Computed values

With PET-OMat-S (machine-learned potential), we obtain for the (10-10) hexagonal Hf3PdNi2Al3 surface (space group P-62m, #189) (12.0 Å thick film) a specific surface energy of 2.03 J/m^2. With r2SCAN, we obtain for MoW3Rh8 (space group Cm) a volumetric mass density of 14.29 g/cm³, an avg. NN distance r_NN of 2.692 Å, a cell parameter a of 5.506 Å, a cell length b of 8.746 Å, a c lattice constant of 7.229 Å and a β (conventional cell) of 101.0 °. Calculations on a neutral interstitial nitrogen atom (N_{i}) in monoclinic ordered Zr0.5Ti1.5VSi3 (space group Pm, #6) (24-atom simulation cell) with PBEsol yield a near-Fermi-level density of states (DOS, window half-width ≈ 0.4 eV) of 0.632 states/eV per atom. Calculations on a neutral phosphorus vacancy (V_{P}) (site 2 of 3) in monoclinic In6AlP3As4 (space group Cm, #8) (42-site supercell, all Δμ = 0 relative to the elemental phases) with r2SCAN yield a formation enthalpy of 0.32 eV. With PBEsol+SOC, we obtain for the (001) cubic NaCrF6 surface (space group Fm-3m, #225) (8.1 Å thick film) a near-Fermi-level density of states (DOS, window half-width ≈ 0.2 eV) of 0.947 states/eV per atom, a maximum site-projected spin moment of 0.955 μB and a maximum magnitude of the site-projected orbital moment of 0.102 μB. Calculations on the (001) monoclinic YBiO4 surface (space group P2/c, #13) (5.4 Å thick film) with PBEsol yield an electron affinity χ of 5.83 eV. With HSE06, we obtain for the (100) surface of Zn3Se2Te (space group I-4m2) (6.1 Å film) a specific surface energy of 0.34 J/m^2. Calculations on a neutral titanium vacancy (V_{Ti}) in tetragonal TiNb2Sn (space group P4_2/mmc, #131) (32-atom simulation cell) with HSE06 (remark: doubtful: the average over energy may be far from the value at the Fermi level itself, and can even change the other way) yield a near-Fermi-level density of states (DOS, window half-width ≈ 0.4 eV) of 0.878 states/eV per atom. Calculations on the (100) tetragonal CrIr2Rh surface (space group I-4m2, #119) (5.6 Å thick film) with MACE-MPA-0 (machine-learned potential) yield a specific surface energy of 2.56 J/m^2. With r2SCAN+SOC, we obtain for the (001) tetragonal TaNb2 surface (space group I4/mmm, #139) (14.8 Å thick film) a specific surface energy of 2.42 J/m^2. With r2SCAN+SOC, we obtain for a neutral interstitial hydrogen atom (H_{i}) in tetragonal SrMgAg5 (space group I-4m2, #119) (28-site supercell, all Δμ = 0 relative to the elemental phases) (remark: doubtful: it includes the strain energy of another functional's geometry) a formation enthalpy of 0.21 eV. Calculations on a neutral interstitial carbon atom (C_{i}) in CsCl-type neptunium arsenide (space group Pm-3m, #221) (32-atom simulation cell) with SOGGA yield a near-Fermi-level density of states (DOS, window half-width ≈ 0.4 eV) of 2.336 states/eV per atom, a spin polarization ratio near the Fermi energy of 88.18 %, a total spin magnetic moment of the cell of 61.74 μB and a maximum site-projected spin moment of 3.788 μB. Calculations on the (11-20) surface of Ta4C2N (space group R-3m) (4.7 Å film) with r2SCAN yield a WF of 3.65 eV. With HSE06, we obtain for monoclinic HfTaNbWSi2 (space group Cm, #8) a near-Fermi-level density of states (DOS, window half-width ≈ 0.4 eV) of 0.458 states/eV per atom and an energy of mixing ΔE_mix (reference states: HfTa2WSi2 and HfNb2WSi2, both in space group Fmm2) of -1.514 meV/atom. Calculations on a neutral interstitial boron atom (B_{i}) in rhombohedral Pd5In (space group R32, #155) (24-atom simulation cell) with PBEsol yield a near-Fermi-level density of states (DOS, window half-width ≈ 0.4 eV) of 0.652 states/eV per atom. With SG4, we obtain for the (11-20) rhombohedral Ag3Al surface (space group R-3m, #166) (5.8 Å thick film) (remark: doubtful: it includes the strain energy of another functional's geometry) a specific surface energy of 1.17 J/m^2.